Computed values

α-quartz silicon dioxide, interstitial Li atom paired with substitutional C on the O site by PBE0 (remark: the host may rearrange around C_O–Li_i(+3); C_O–Li_i(+3) may not be converged; C_O–Li_i(+1) is lower with its parts further apart) -> (+/3+) charge transition level above the VBM 1.60 eV
C4H16Ga2MnN4S4 [C2/c, No. 15], (001) surface, outermost layer a half-occupied layer of S, subsurface 2 H, from the bulk band edges by r²SCAN+rVV10 -> electron affinity 2.95 eV